Within optB88-vdW//rev-vdW-DF2, the reaction SiHBr2* → SiBr2* + H* on Si-terminated hexagonal MoSi2(10-11) (remark: the same calculation in rev-vdW-DF2 missed its lab check; the surface itself rearranges; no saddle, as the path falls straight to the products; the top lies below the separated reactants or products) is found to have an E<sub>max</sub>(proposed path) − E(adsorbed reactant) of -0.06 eV. Within optB88-vdW//rev-vdW-DF2, C<sub>2</sub>H<sub>2</sub>* dissociation to 2 CH* on Ir(111) pre-covered with 3.9 C atoms/nm² (1.03 nm² surface supercell) (remark: the same calculation in rev-vdW-DF2 missed its lab check on clean surfaces' barriers; the search may have missed a lower arrangement of the layer; the barrier may be far too high, as the top wasn't joined to the reactant; no saddle, as the path falls straight to the products) is found to have an E<sub>max</sub>(proposed path) − E(adsorbed reactant) of 0.88 eV and a highest energy on the proposed pathway, referenced to products adsorbed on separate slabs of 1.06 eV. the surface reaction AlHF* → AlF* + H* on the Al-terminated γ-TiAl(110) surface was studied in rev-vdW-DF2 (remark: this method missed its lab check; no saddle was found on the path), where its E<sub>max</sub>(proposed path) − E(adsorbed reactant) equals 0.18 eV. the reaction SiClF<sub>2</sub>(a) → SiF<sub>2</sub>(a) + Cl(a) on RhSi(011) in the MnP structure with Si termination (axes b < a < c) was studied in RPBE//rev-vdW-DF2 (remark: no saddle was found on the path), where its E<sub>max</sub>(proposed path) − E(adsorbed reactant) equals 0.00 eV. Within rev-vdW-DF2, the H-transfer step from adsorbed SiHF<sub>3</sub> to the Mo(111) surface, SiHF<sub>3</sub>* → SiF<sub>3</sub>* + H* (remark: this method missed its lab check; it probably has a faster way to split; no saddle was found on the path) is found to have an E<sub>max</sub>(proposed path) − E(adsorbed reactant) of 0.06 eV and an apparent barrier along the proposed path, referenced to the gas-phase reactant of -0.26 eV. Within r²SCAN+rVV10//rev-vdW-DF2, surface decomposition of SiBr<sub>2</sub>CH<sub>3</sub>* to SiBrCH<sub>3</sub>* + Br* on the Si termination of tetragonal-phase WSi<sub>2</sub>(112) (remark: the same calculation in rev-vdW-DF2 missed its lab check; no saddle, as the path falls straight to the products) is found to have an E<sub>max</sub>(proposed path) − E(adsorbed reactant) of 0.37 eV. transfer of CH<sub>2</sub>CHCH<sub>2</sub> from adsorbed Co(CH<sub>2</sub>CHCH<sub>2</sub>) to the Co(0001) surface, leaving a Co adatom was studied in r²SCAN+rVV10//rev-vdW-DF2 (remark: the same calculation in rev-vdW-DF2 missed its lab check; no saddle, as the path falls straight to the products), where its E<sub>max</sub>(proposed path) − E(adsorbed reactant) equals 0.33 eV. the reaction Al(CH3CH(CH2)CH3)F2* → Al(CH3CH(CH2)CH3)F* + F* on Al/Ni-terminated NiAl(110) was studied in rev-vdW-DF2 (remark: this method missed its lab check; no saddle was found on the path; the top lies below the separated reactants or products), where its E<sub>max</sub>(proposed path) − E(adsorbed reactant) equals 0.68 eV and its apparent barrier along the proposed path, referenced to the gas-phase reactant equals -1.23 eV. the RuO(CH<sub>2</sub>CHCHCH<sub>2</sub>)* fragmentation step giving RuO* + CH<sub>2</sub>CHCHCH<sub>2</sub>* on an Ru(10-15) slab was studied in rev-vdW-DF2 (remark: this method missed its lab check; a bond is so stretched that an adsorbate may be little more than its pieces; the path may not begin at the reactant's pose; no saddle, as the path falls straight to the products), where its E<sub>max</sub>(proposed path) − E(adsorbed reactant) equals 0.19 eV. the reaction CuCl* → Cu* + Cl* on Al-terminated θ-CuAl2(001) precovered with 4.1 CH3 per nm² (1.46 nm² surface supercell) was studied in RPBE//rev-vdW-DF2 (remark: the surface itself rearranges; an adsorbed state may be short-lived; it may split as it lands; no saddle, as the path falls straight to the products), where its E<sub>max</sub>(proposed path) − E(adsorbed reactant) equals 0.08 eV. Within optB88-vdW//rev-vdW-DF2, the H-transfer step from adsorbed SiHF<sub>3</sub> to the Rh(111) surface, SiHF<sub>3</sub>* → SiF<sub>3</sub>* + H* (remark: the same calculation in rev-vdW-DF2 missed its lab check; it probably has a faster way to split; no saddle was found on the path) is found to have an E<sub>max</sub>(proposed path) − E(adsorbed reactant) of 0.04 eV and an apparent barrier along the proposed path, referenced to the gas-phase reactant of -0.27 eV. Within r²SCAN+rVV10//rev-vdW-DF2, C2(ads) → 2 C(ads) on Pt(111) (remark: the same calculation in rev-vdW-DF2 missed its lab check; no saddle, as the path falls straight to the products) is found to have an E<sub>max</sub>(proposed path) − E(adsorbed reactant) of 0.02 eV. the reaction Ti(CH3C(CH2)CH3)F3* → TiF3* + CH3C(CH2)CH3* on Al-terminated Al3Ti(110) was studied in optB88-vdW//rev-vdW-DF2 (remark: the same calculation in rev-vdW-DF2 missed its lab check; no saddle was found on the path), where its E<sub>max</sub>(proposed path) − E(adsorbed reactant) equals 0.63 eV. the reaction Ni(tmeda)Cl* → Ni(tmeda)* + Cl* on Ni/Si-terminated NiSi(111) (tmeda: tetramethylethylenediamine) was studied in r²SCAN+rVV10//rev-vdW-DF2 (remark: the same calculation in rev-vdW-DF2 missed its lab check; no saddle, as the path falls straight to the products), where its E<sub>max</sub>(proposed path) − E(adsorbed reactant) equals 0.04 eV. Within rev-vdW-DF2, the reaction TiF* → Ti* + F* on Si-terminated C54-TiSi2(111) precovered with 8.8 Si per nm² (1.36 nm² cell) (remark: this method missed its lab check on clean surfaces' barriers; the surface itself rearranges; no saddle was found on the path) is found to have an E<sub>max</sub>(proposed path) − E(adsorbed reactant) of 0.90 eV, a highest energy on the proposed pathway, referenced to products adsorbed on separate slabs of 0.19 eV and a difference in the proposed energy profile's maximum, precovered minus clean surface, with the gas phase as energy zero of -0.27 eV. Within rev-vdW-DF2, the reaction Al(C2H5)(Cp)* → Al(Cp)* + C2H5* on Al-terminated Al3Ta(110) (remark: this method missed its lab check; no saddle was found on the path) is found to have an E<sub>max</sub>(proposed path) − E(adsorbed reactant) of 0.20 eV.